Simulation summary

| formula | space group | method | remark | result |
|---|---|---|---|---|
| CdIn2Se4 | P-42m | r2SCAN and r2SCAN+rVV10 | signs depend on the cell's orientation | r63 Pockels coefficient -4.33 pm/V; r41 Pockels coefficient -3.98 pm/V |
| monoclinic InAl$_2$N$_3$ | #9 | DFT-r2SCAN | signs depend on the cell's orientation | r33 Pockels coefficient -1.19 pm/V; r11 Pockels coefficient 0.56 pm/V; r62 Pockels coefficient -0.50 pm/V; r21 Pockels coefficient -0.50 pm/V; r23 Pockels coefficient 0.30 pm/V; r13 Pockels coefficient 0.29 pm/V |
| Cd2GeSiP4 | I-4 | DFT-r2SCAN | signs depend on the cell's orientation | r41 Pockels coefficient -3.78 pm/V; r63 Pockels coefficient -3.77 pm/V; r51 Pockels coefficient 0.46 pm/V; r13 Pockels coefficient 0.41 pm/V |
| epsilon-zinc dihydroxide | - | DFT-r2SCAN | signs depend on the cell's orientation | r63 Pockels coefficient 0.64 pm/V; r52 Pockels coefficient 0.57 pm/V; r41 Pockels coefficient 0.48 pm/V |
| tetragonal Cu$_2$InBS$_4$ | #82 | DFT-r2SCAN | signs depend on the cell's orientation | r51 Pockels coefficient 3.28 pm/V; r13 Pockels coefficient 3.04 pm/V; r41 Pockels coefficient 1.29 pm/V; r63 Pockels coefficient 0.21 pm/V |
| monoclinic Al$_7$BN$_8$ | #8 | DFT-r2SCAN | signs depend on the cell's orientation | r23 Pockels coefficient -0.67 pm/V; r33 Pockels coefficient 0.37 pm/V; r51 Pockels coefficient -0.09 pm/V; r13 Pockels coefficient 0.07 pm/V |
| monoclinic SbP$_5$ | #8 | r2SCAN and r2SCAN+rVV10 | signs depend on the cell's orientation | r33 Pockels coefficient 16.8 pm/V; r31 Pockels coefficient -9.37 pm/V; r11 Pockels coefficient -4.26 pm/V; r53 Pockels coefficient -2.27 pm/V; r51 Pockels coefficient 1.45 pm/V; r13 Pockels coefficient 0.93 pm/V |
| monoclinic ZnGa$_2$Se$_2$S$_2$ | #5 | DFT-r2SCAN | signs depend on the cell's orientation | r43 Pockels coefficient 3.02 pm/V; r12 Pockels coefficient -2.96 pm/V; r32 Pockels coefficient 2.81 pm/V; r61 Pockels coefficient -2.79 pm/V; r41 Pockels coefficient -0.22 pm/V; r63 Pockels coefficient -0.19 pm/V |
| tetragonal silver bismuth tungstate | #82 | DFT-r2SCAN | signs depend on the cell's orientation | r51 Pockels coefficient 3.54 pm/V; r41 Pockels coefficient -3.24 pm/V; r13 Pockels coefficient 0.74 pm/V; r63 Pockels coefficient -0.45 pm/V |
| BaBi2SnS6 | R3 | r2SCAN and r2SCAN+rVV10 | signs depend on the cell's orientation | r33 Pockels coefficient 11.2 pm/V; r41 Pockels coefficient -5.02 pm/V; r11 Pockels coefficient -4.72 pm/V; r51 Pockels coefficient 3.93 pm/V; r13 Pockels coefficient 2.54 pm/V; r22 Pockels coefficient -0.69 pm/V |
| triclinic ZnIn$_3$AsTe$_4$ | #1 | r2SCAN and r2SCAN+rVV10 | signs depend on the cell's orientation | r12 Pockels coefficient -0.14 pm/V; r23 Pockels coefficient 0.13 pm/V; r61 Pockels coefficient -0.12 pm/V; r42 Pockels coefficient -0.07 pm/V; r22 Pockels coefficient -0.03 pm/V; r33 Pockels coefficient 0.00 pm/V |
| cubic elemental silicon | #217 | DFT-r2SCAN | signs depend on the cell's orientation | r41 Pockels coefficient 0.66 pm/V |
| tetragonal aluminium thiophosphate | #82 | DFT-r2SCAN | signs depend on the cell's orientation | r41 Pockels coefficient 2.75 pm/V; r63 Pockels coefficient 2.74 pm/V; r51 Pockels coefficient 0.61 pm/V; r13 Pockels coefficient 0.44 pm/V |
| tetragonal CaSnO$_2$S | #99 | DFT-r2SCAN | signs depend on the cell's orientation | r33 Pockels coefficient 4.10 pm/V; r13 Pockels coefficient 1.82 pm/V; r51 Pockels coefficient 1.73 pm/V |
| monoclinic InSbS | #8 | r2SCAN and r2SCAN+rVV10 | signs depend on the cell's orientation | r53 Pockels coefficient 0.86 pm/V; r11 Pockels coefficient -0.79 pm/V; r62 Pockels coefficient -0.62 pm/V; r31 Pockels coefficient 0.14 pm/V |
| weberite-type Ho$_3$TaO$_7$ | - | DFT-r2SCAN | signs depend on the cell's orientation | r41 Pockels coefficient 0.72 pm/V; r63 Pockels coefficient -0.52 pm/V; r52 Pockels coefficient 0.07 pm/V |
| orthorhombic SrLaAl$_3$O$_7$ | #35 | DFT-r2SCAN | signs depend on the cell's orientation | r51 Pockels coefficient -0.35 pm/V; r23 Pockels coefficient 0.22 pm/V; r33 Pockels coefficient 0.18 pm/V; r42 Pockels coefficient 0.06 pm/V; r13 Pockels coefficient 0.03 pm/V |
| cristobalite-type phosphoryl nitride | #24 | DFT-r2SCAN | signs depend on the cell's orientation | r52 Pockels coefficient 1.68 pm/V; r63 Pockels coefficient 1.44 pm/V; r41 Pockels coefficient 1.23 pm/V |
| tetragonal LaIn(AsO$_4$)$_2$ | #82 | DFT-r2SCAN | signs depend on the cell's orientation | r63 Pockels coefficient 1.59 pm/V; r13 Pockels coefficient 0.70 pm/V; r41 Pockels coefficient 0.49 pm/V; r51 Pockels coefficient 0.18 pm/V |
| stannite CuZn$_2$GaS$_4$ | - | DFT-r2SCAN | signs depend on the cell's orientation | r63 Pockels coefficient 1.56 pm/V; r41 Pockels coefficient 1.45 pm/V |
| orthorhombic Cu$_3$NbTe$_2$S$_2$ | #35 | DFT-r2SCAN | signs depend on the cell's orientation | r51 Pockels coefficient -1.81 pm/V; r33 Pockels coefficient 1.56 pm/V; r13 Pockels coefficient -1.07 pm/V; r23 Pockels coefficient 0.42 pm/V; r42 Pockels coefficient 0.30 pm/V |
| BeGeAsP | Cc | DFT-r2SCAN | signs depend on the cell's orientation | r23 Pockels coefficient -1.24 pm/V; r13 Pockels coefficient 1.22 pm/V; r42 Pockels coefficient -1.12 pm/V; r51 Pockels coefficient 1.10 pm/V; r11 Pockels coefficient -0.48 pm/V; r62 Pockels coefficient 0.15 pm/V |
| orthorhombic LiNdTi$_2$O$_6$ | #26 | DFT-r2SCAN | signs depend on the cell's orientation | r33 Pockels coefficient -18.9 pm/V; r51 Pockels coefficient -13.9 pm/V; r13 Pockels coefficient -8.13 pm/V; r23 Pockels coefficient -6.04 pm/V; r42 Pockels coefficient -5.79 pm/V |
| Bi2TeS2 | R3m | r2SCAN and r2SCAN+rVV10 | signs depend on the cell's orientation | r33 Pockels coefficient -8.78 pm/V; r51 Pockels coefficient -4.45 pm/V; r22 Pockels coefficient -1.39 pm/V; r13 Pockels coefficient -0.97 pm/V |
| monoclinic ordered Mg$_{0.5}$Hg$_{0.5}$Se | #8 | r2SCAN and r2SCAN+rVV10 | signs depend on the cell's orientation | r11 Pockels coefficient 9.39 pm/V; r42 Pockels coefficient -8.59 pm/V; r23 Pockels coefficient -5.72 pm/V; r31 Pockels coefficient -4.72 pm/V; r62 Pockels coefficient -4.58 pm/V; r21 Pockels coefficient -4.15 pm/V |
| triclinic BaPd(IO$_3$)$_4$ | #1 | DFT-r2SCAN | signs depend on the cell's orientation | r33 Pockels coefficient 8.87 pm/V; r32 Pockels coefficient -3.56 pm/V; r11 Pockels coefficient -2.97 pm/V; r43 Pockels coefficient -2.78 pm/V; r21 Pockels coefficient -2.53 pm/V; r53 Pockels coefficient -2.44 pm/V |
| rhombohedral ZnIn$_2$GeO$_6$ | #146 | DFT-r2SCAN | signs depend on the cell's orientation | r13 Pockels coefficient -3.48 pm/V; r33 Pockels coefficient -3.17 pm/V; r51 Pockels coefficient -0.69 pm/V; r11 Pockels coefficient -0.62 pm/V; r22 Pockels coefficient -0.32 pm/V; r41 Pockels coefficient 0.19 pm/V |
| monoclinic ZrTi$_2$O$_6$ | #8 | DFT-r2SCAN | signs depend on the cell's orientation | r42 Pockels coefficient 9.41 pm/V; r11 Pockels coefficient 6.12 pm/V; r23 Pockels coefficient 5.30 pm/V; r33 Pockels coefficient 5.30 pm/V; r31 Pockels coefficient 2.23 pm/V; r62 Pockels coefficient 1.99 pm/V |
| triclinic MgAl$_2$Te$_3$Se | #1 | r2SCAN and r2SCAN+rVV10 | signs depend on the cell's orientation | r41 Pockels coefficient 2.65 pm/V; r52 Pockels coefficient 2.62 pm/V; r63 Pockels coefficient 2.39 pm/V; r23 Pockels coefficient 0.70 pm/V; r51 Pockels coefficient -0.68 pm/V; r13 Pockels coefficient -0.61 pm/V |
| orthorhombic barium metagermanate | #19 | DFT-r2SCAN | signs depend on the cell's orientation | r63 Pockels coefficient 0.98 pm/V; r52 Pockels coefficient 0.48 pm/V; r41 Pockels coefficient 0.36 pm/V |
| monoclinic ZnN$_2$H$_4$Te | #4 | r2SCAN and r2SCAN+rVV10 | signs depend on the cell's orientation | r52 Pockels coefficient 0.05 pm/V; r43 Pockels coefficient 0.04 pm/V |
| orthorhombic niobia | #19 | DFT-r2SCAN | signs depend on the cell's orientation | r52 Pockels coefficient 3.56 pm/V; r41 Pockels coefficient 2.40 pm/V; r63 Pockels coefficient 1.33 pm/V |